First-principles data

[rev-vdW-DF2] CFCOH on Rh(211): shortest C–Rh bond length between adsorbate and surface = 2.04 Å, adsorbate O–H bond length = 0.98 Å, adsorbate O–C bond length = 1.36 Å, intra-adsorbate C–C bond length = 1.46 Å, adsorbate C–F bond length = 1.37 Å